amorphous InGaZnO4 (a-InGaZnO4), In atom (bonded to 5 O and 1 H; to 6 O without the defect; 2.19 Å from the defect) at interstitial H (charge -1; as H on metal; nearest metals In at 1.9 Å, In at 2.2 Å, Ga at 2.6 Å, Ga at 2.6 Å and Zn at 2.8 Å) by r²SCAN (remark: such values missed their lab check, which had only other elements; a learned potential made the glass; usually not the lowest form at this charge) -> ¹¹⁵In NMR quadrupolar coupling parameter C_Q -155 MHz, asymmetry parameter η of the electric field gradient tensor 0.07